According to B3LYP-D4/C-PCM, the intermediate in the aqueous cleavage of the Ge-Ge bond of GeH2(GeH3)-GeH3 (a cluster model of germanium) by HO2⁻ (keeping its O-O bond) (3 further explicit waters, etchant at 1 mol/L, direct path with no adduct; at this point: with the bond broken and a new group on the center) has a Ge-Ge distance (bond to the leaving group) of 4.767 Å, a Ge-O distance (new bond) of 1.871 Å and an angle between the new bond and the bond to the leaving group of 50 degrees.
According to TASK, C_i near the SiO2/4H-SiC interface, polar (0001) and (000-1) faces (0.9 Å into the amorphous SiO2 from interface 1, the Si face, (0001), of 4H-SiC against SiO2, bonded to 1 C + 1 O + 1 Si at charge +2, bonded to 1 C + 2 Si at charge -2) (remark: one site in one model; one charge is only metastable; the defect moves or rebonds away from this site; the same calculation in HSE06 missed its lab check) has a transition level above valence band of 4H-SiC (+2/+1) of -0.16 eV and a transition level above valence band of 4H-SiC (-1/-2) of 2.99 eV.
At the r2SCAN + defect scattering theory level, Sc on Si's site in ScSi [Cmcm] (remark: not checked against measurements) shows a residual resistivity in the dilute limit (averaged over directions) of 80.0 μΩ cm per at.%, a residual resistivity in the dilute limit (along a) of 142 μΩ cm per at.%, a residual resistivity in the dilute limit (along b) of 81.2 μΩ cm per at.% and a residual resistivity in the dilute limit (along c) of 16.4 μΩ cm per at.%.
At the LAK + defect scattering theory level, interstitial Si in CoSi [P213] (having pushed one Co off its site) (remark: not checked against measurements; only the initial slope, as a whole at.% may add far less; may not be converged with the cell's size; less reliable, as a host atom has left its site) shows a residual resistivity in the dilute limit of 2270 μΩ cm per at.%.
At the rev-vdW-DF2 level, an adlayer of atomic F on Si-terminated NbSi2(10-12) (1.53 nm² cell) (remark: the surface itself rearranges) shows a work function (13.7 per nm²) of 6.45 eV and a mean Bader charge per adsorbate (13.7 per nm²) of -0.84 e.
According to ωB97M-V//ωB97X-D3(BJ), the gas-phase dissociation Ni(NMe2)2⁻ → Ni(NMe2) + NMe2⁻ (remark: not checked against measurements) has a dissociation energy at 0 K of 3.71 eV.
At the r2SCAN+rVV10 on rev-vdW-DF2 geometries level, an ordered monolayer of the thiol C11H25NS (R-SH → RS* + H*, R = 11-aminoundecyl, H* on a surface anion) on bare m-HfO2(-111) surface (remark: not checked against measurements; a small difference, which magnifies errors; at one density or more, protons moved, so the layer isn't quite the equation's product) shows a reaction energy per added molecule (on going from 2.29 to 4.58 per nm², negative if favourable) of -1.9 eV.
According to PBEsol + a wind-force scattering model, a single Al self-diffusion hop by the vacancy mechanism in Al3Lu [Pm-3m] (2.94 Å hop along (0.5, 0, 0.5) in fractional coordinates) (remark: the same calculation in r2SCAN missed its lab check; its sign is often wrong in transition metals) has an electron-wind coefficient K, the wind's effective charge times the resistivity (negative if pushed along the electron flow) (current along the jump) of -95 μΩ cm.
At the LC-ωPBE-D3(BJ)/SMD//B3LYP-D4 level, the cleavage of the Ge–H bond in the Ge(SiH3)(OH)2–H cluster model of SiGe by HF2⁻ in aqueous solution (associative attack at 1 molar etchant, with 3 more water molecules included explicitly) (remark: this method missed its lab check) shows a Gibbs energy of the reactant complex relative to the separated reactants (25 °C) of 23.6 kJ/mol, a Gibbs energy of the first transition state relative to the separated reactants (Ge-F forms and H transfer, 25 °C) of 54.3 kJ/mol, a Gibbs energy of the intermediate relative to the separated reactants (adduct, 25 °C) of 42.3 kJ/mol, a Gibbs energy of the second transition state relative to the separated reactants (Ge-H breaks and H transfer, 25 °C) of 118.0 kJ/mol and a Gibbs energy of the product complex relative to the separated reactants (25 °C) of -7.4 kJ/mol.
According to G0W0 from r2SCAN + r2SCAN relaxation energies, the As interstitial (As_i) in diamond cubic elemental silicon [Fd-3m] (remark: a lower state may be missing; not converged with the cell's size; not checked against measurements) has a transition level above valence band (+1/0) of 0.57 eV and a transition level above valence band (0/-1) of 1.02 eV.
According to r2SCAN on r2SCAN+rVV10 geometries, a surface Ti atom (bonded to 8 Si, and to O of the adsorbate; 0.2 Å above the adsorbate-free surface's top heavy atom) beside intact adsorbed OH on clean C54 TiSi2(001) surface (adsorbed at an areal density of 0.64/nm²) (remark: the thin slab distorts; the surface is metastable, as it has a lower form) has a Bader charge of Ti (ground state) of 1.51 e and a Bader charge of Ti (with the core hole, counting its charge) of 1.09 e.
According to harmonic transition-state theory on RPBE//rev-vdW-DF2, dissociation of adsorbed AlBrI3 into AlI3* and Br* on Al-terminated Al3Ta(110) (remark: a bond is so stretched that an adsorbate may be little more than its pieces) has a log10 of the forward rate constant in s⁻¹ (200 °C) of 11.8, a log10 of the forward rate constant in s⁻¹ (300 °C) of 11.9 and a log10 of the forward rate constant in s⁻¹ (400 °C) of 11.9.